Computed values

crystal  case  functional  remark  result
bare Mo(110)  reaction PhSH → SPh* + H* (by S-H scission; PhSH = benzenethiol), 1.12 nm² cell  optB88-vdW//r²SCAN+rVV10  not checked against measurements  E(adsorbed products) − E(separated reactants) -4.79 eV
clean Ru(0001)  reaction Me* → CH2* + H* (ligand's decomposition on a metal; following CH4 → Me* + H), 1.01 nm² slab cell  RPBE//r²SCAN+rVV10  not checked against measurements  reaction energy -0.09 eV